Q: What does HISS give for C15 PuPt$_{2}$?
A: The electron spin polarization in an energy window around E$_{F}$ is 64.98 % and the largest single-site spin moment (m$_{max}$) is 5.024 μB.

Task: estimate the r2SCAN result for SrMn$_{3}$O$_{4}$ (P4/mmm) (using the SrCu$_{3}$O$_{4}$ cell parameters) (remark: doubtful).
Answer: electron spin polarization in an energy window around E$_{F}$ -23.68 %

Task: estimate the r2SCAN result for CuZrF$_{6}$ (R$\bar{3}$).
Answer: electron spin polarization in an energy window around E$_{F}$ -100 % and largest single-site spin moment (m$_{max}$) 0.809 μB

When unstrained Fe3Ga (Fm-3m) is measured, the ordered moment is 1.5 μB (for Fe, 298 K, site A).
Task: estimate the r2SCAN result for D019 Fe$_{3}$Ga (P6$_{3}$/mmc) (-3% biaxial strain parallel to (0001), zero out-of-plane strain).
Answer: electron spin polarization in an energy window around E$_{F}$ -43.52 % and largest single-site spin moment (m$_{max}$) 2.433 μB

Task: estimate the r2SCAN result for Tl2VCl5Br (I4mm).
Answer: electron spin polarization in an energy window around E$_{F}$ 100 % and largest single-site spin moment (m$_{max}$) 1.133 μB

Q: What does GAM give for CsRbIrCl$_{4}$Br$_{2}$ (I$\bar{4}$m2) (+2.4% isotropic strain within the (001) plane)?
A: The electron spin polarization in an energy window around E$_{F}$ is -90.66 %, the largest single-site spin moment (m$_{max}$) is 0.599 μB, the ΔE vs. the undeformed cell is 1.002 meV per atom and the average in-plane normal stress (+ tensile, − compressive) is 0.328 GPa.

Task: estimate the r²SCAN+D3(BJ) result for HfVPt$_{2}$Se$_{8}$ (P2/m) (opposite spins on successive (010) layers).
Answer: electron spin polarization in an energy window around E$_{F}$ 2.93 %

Q: What does PBEsol give for NaAu3MnTe4 (P-43m) (on the lattice of NaAu3TiTe4)?
A: The electron spin polarization in an energy window around E$_{F}$ is 61.44 % and the largest single-site spin moment (m$_{max}$) is 3.379 μB.